DFT results

ZrS2, sheet, two layers, parallel, S over S by optB88-vdW => interlayer binding energy of the bilayer 0.270 J/m²
Cd2PCl, two-dimensional crystal, bilayer, one layer rotated by 180°, Cd directly above Cd by PBE+D3(BJ) => interlayer binding energy of the bilayer 0.180 J/m²
PbHgTe2, two-dimensional crystal, bilayer, 0° twist, Te at the hollow site by r2SCAN+D3(BJ) => interlayer binding energy of the bilayer 0.263 J/m²
Cd2AsI, sheet, two layers, turned 180°, I over As by PET-OMat-S+D3(BJ) (machine-learned potential) => interlayer binding energy of the bilayer 0.192 J/m²
BiSbSeTe2, two-dimensional crystal, parallel bilayer, Te-on-Bi stacking by PBE+D3(BJ) => interlayer binding energy of the bilayer 0.366 J/m²
WS2, sheet, two layers, parallel, S over W by PET-OMat-S+D3(BJ) (machine-learned potential) => interlayer binding energy of the bilayer 0.495 J/m²
MoTe2, sheet, two layers, turned 180°, Te over Te by rev-vdW-DF2 => interlayer binding energy of the bilayer 0.209 J/m²
LuTlPI, two-dimensional crystal, parallel bilayer, Tl-on-Lu stacking by rev-vdW-DF2 => interlayer binding energy of the bilayer 0.220 J/m²
CdF2, two-dimensional crystal, bilayer, one layer rotated by 180°, F directly above Cd by DFT (LDA) => interlayer binding energy of the bilayer 0.511 J/m²
InTe, sheet, two layers, turned 180°, Te over a hollow by DFT-r2SCAN (remark: doubtful: it includes the strain energy of another functional's geometry) => interlayer binding energy of the bilayer 0.008 J/m²
InGaSSe, two-dimensional crystal, bilayer, 0° twist, Se at the hollow site by PBE+D3(BJ) => interlayer binding energy of the bilayer 0.294 J/m²
WSTe, two-dimensional crystal, parallel bilayer, S-on-W stacking by PET-OMAD-S+D3(BJ) (machine-learned potential) => interlayer binding energy of the bilayer 1.055 J/m²
MoSeTe, two-dimensional crystal, bilayer, one layer rotated by 180°, Te directly above Se by DFT (LDA) => interlayer binding energy of the bilayer 0.124 J/m²
ScGe2SbS5, two-dimensional crystal, bilayer, one layer rotated by 180°, S over deeper-lying S by rVV10 => interlayer binding energy of the bilayer 0.344 J/m²
BP, two-dimensional crystal, bilayer, one layer rotated by 180°, B at the hollow site by DFT (LDA) => interlayer binding energy of the bilayer 0.122 J/m²
SnSe2, two-dimensional crystal, bilayer, one layer rotated by 180°, Se directly above Se by DFT (LDA) => interlayer binding energy of the bilayer 0.075 J/m²